Computed values

cation-codoped polar orthorhombic ZrO2 containing Sc (6.25% of cation sites) and Mo (3.12% of cation sites), unstressed, one Zr29Sc2MoO64 SQS, uniform polarization inversion, SA-type oxygen displacement across the cation planes, Pbcm structure on the path by r2SCAN (remark: the same calculation in r2SCAN+rVV10 missed its lab check; real films switch at far lower fields) => intrinsic coercive field from the path's steepest slope (forward) 14.6 MV/cm, intrinsic coercive field from the path's steepest slope (backward) 14.6 MV/cm
calcium- and silicon-codoped wurtzite AlN, with 16.7% and 16.7% of cation sites occupied, respectively, film orientation (0001), biaxial strain +2%, one Al32Ca8Si8N48 SQS, switching path: uniform, via layered hexagonal by PBEsol (remark: the same calculation in r2SCAN+rVV10 missed its lab check; real films switch at far lower fields) => intrinsic coercive field from the path's steepest slope (forward) 30.6 MV/cm, intrinsic coercive field from the path's steepest slope (backward) 31.1 MV/cm
polar Pca2₁ phase of HfO2 with 6.25 cat.% Y and compensating vacancies on 1.56% of O sites, (111) layer under equibiaxial strain of -3%, one Hf30Y2O63 special quasi-random cell, domain-wall-free polarization reversal through the tetragonal phase by r2SCAN (remark: the same calculation in r2SCAN+rVV10 missed its lab check; real films switch at far lower fields) => intrinsic coercive field from the path's steepest slope (forward) 6.1 MV/cm, intrinsic coercive field from the path's steepest slope (backward) 7.3 MV/cm
polar orthorhombic (Pca21) ZrO2 with Lu on 6.25% of the cation sites and compensating vacancies on 1.56% of the O sites, (111) film at 0% biaxial strain, one quasi-random Zr30Lu2O63 cell, uniform polarization reversal with oxygen crossing the cation planes, through Pbcm by LDA (remark: the same calculation in r2SCAN+rVV10 missed its lab check; real films switch at far lower fields) => intrinsic coercive field from the path's steepest slope (forward) 17.1 MV/cm, intrinsic coercive field from the path's steepest slope (backward) 15.9 MV/cm
wurtzite ZnO with Be on 8.33% of the cation sites, (0001) film at +3% biaxial strain, one quasi-random Zn44Be4O48 cell, uniform polarization reversal through the layered hexagonal structure by r2SCAN (remark: the same calculation in r2SCAN+rVV10 missed its lab check; real films switch at far lower fields) => intrinsic coercive field from the path's steepest slope (forward) 18.2 MV/cm, intrinsic coercive field from the path's steepest slope (backward) 18.0 MV/cm
polar Pca2₁ phase of HfO2 with 6.25 cat.% In and compensating vacancies on 1.56% of O sites, film orientation (111), biaxial strain +2%, one Hf30In2O63 SQS, switching path: uniform, polar ↔ spacer layer swap by PBEsol (remark: the same calculation in r2SCAN+rVV10 missed its lab check; another path to the same state is lower; real films switch at far lower fields) => intrinsic coercive field from the path's steepest slope (forward) 14.3 MV/cm, intrinsic coercive field from the path's steepest slope (backward) 14.6 MV/cm
B4 ZnO with 2.08% S occupancy of the anion site, zero stress, Zn48O47S supercell, homogeneous polarization switching via the layered hexagonal phase by LDA (remark: the same calculation in r2SCAN+rVV10 missed its lab check; real films switch at far lower fields) => intrinsic coercive field from the path's steepest slope (forward) 20.7 MV/cm, intrinsic coercive field from the path's steepest slope (backward) 20.8 MV/cm
polar Pca2₁ phase of HfO2 with 6.25 cat.% Ca and compensating vacancies on 3.12% of O sites, (001) film, 0% biaxial strain, Hf30Ca2O62 SQS cell, homogeneous polarization switching via Pbcm with O crossing the cation planes by r2SCAN (remark: the same calculation in r2SCAN+rVV10 missed its lab check; real films switch at far lower fields) => intrinsic coercive field from the path's steepest slope (forward) 20.0 MV/cm, intrinsic coercive field from the path's steepest slope (backward) 20.0 MV/cm
cation-codoped polar orthorhombic ZrO2 containing Sr (3.12% of cation sites) and Ta (6.25% of cation sites), unstressed, one Zr29Ta2SrO64 SQS, uniform polarization inversion, SA-type oxygen displacement across the cation planes, Pbcm structure on the path by PBEsol (remark: the same calculation in r2SCAN+rVV10 missed its lab check; real films switch at far lower fields) => intrinsic coercive field from the path's steepest slope (forward) 15.2 MV/cm, intrinsic coercive field from the path's steepest slope (backward) 15.6 MV/cm
polar Pca2₁ phase of HfO2 with 6.25 cat.% Ba and compensating vacancies on 3.12% of O sites, (111) film, 0% biaxial strain, Hf30Ba2O62 SQS cell, homogeneous polarization switching via Pbcm with O crossing the cation planes by r2SCAN (remark: the same calculation in r2SCAN+rVV10 missed its lab check; real films switch at far lower fields) => intrinsic coercive field from the path's steepest slope (forward) 20.5 MV/cm, intrinsic coercive field from the path's steepest slope (backward) 17.7 MV/cm
polar orthorhombic (Pca21) HfO2 with Sc on 3.12% of the cation sites and V on 3.12% of the cation sites, stress-free, one quasi-random Hf30ScVO64 cell, uniform polarization reversal through the tetragonal structure by r2SCAN+rVV10 (remark: this method missed its lab check; real films switch at far lower fields) => intrinsic coercive field from the path's steepest slope (forward) 16.0 MV/cm, intrinsic coercive field from the path's steepest slope (backward) 15.8 MV/cm
polar Pca2₁ phase of HfO2 with 3.12 cat.% Mg and compensating vacancies on 1.56% of O sites, (001) film, +2% biaxial strain, Hf31MgO63 SQS cell, homogeneous polarization switching via Pbcm with O crossing the cation planes by r2SCAN (remark: the same calculation in r2SCAN+rVV10 missed its lab check; real films switch at far lower fields) => intrinsic coercive field from the path's steepest slope (forward) 17.9 MV/cm, intrinsic coercive field from the path's steepest slope (backward) 17.9 MV/cm